First-principles data

Calculations on a slab model of the (0001) surface of Ag (approx. thickness 12 Å, Al instead of the outermost Ag) with BLYP yield a DOS within ~0.2 eV of E_F of 0.331 states/eV per atom.